First-principles data

## monoclinic La2In2Zn2TeSe5 in Pm
AM05 results
remark: doubtful: it includes the strain energy of another functional's geometry
enthalpy of mixing ΔH_mix from the P21/m end members LaInZnTe3 and LaInZnSe3: 6.272 meV per atom

## monoclinic LaInZnTe2Se in Pm
AM05 results
remark: doubtful: it includes the strain energy of another functional's geometry
enthalpy of mixing ΔH_mix from the P21/m end members LaInZnTe3 and LaInZnSe3: 9.266 meV per atom